Simulation summary

Formula  Space group  Functional  Remark  Site magnetic moment (max.) [μ_B]  Spontaneous magnetization [T]  Absolute DOS spin polarization at E$_F$ [%]  Energy gain of the FM state over the most stable alternative spin configuration [meV per magnetic atom]
TaIn$_{15}$As$_{16}$  I$\bar{4}$3m  r2SCAN+rVV10  the magnetic order is undecided  0.89  0.03  86  -1